Calculated properties

LiLaPbP<sub>2</sub> (space group No. 47)
functional: PBE
density of states within about 0.2 eV of the Fermi level: 0.305 states/eV per atom